Calculated properties

| Crystal | Space group | Theory | net magnetic moment μ [Bohr magnetons per atom] |
|---|---|---|---|
| Fe2P-type NiCoP | - | r²SCAN | 0.00 |
| Cs3B3Te2Se4 | C2/c | r²SCAN+rVV10 | 0.00 |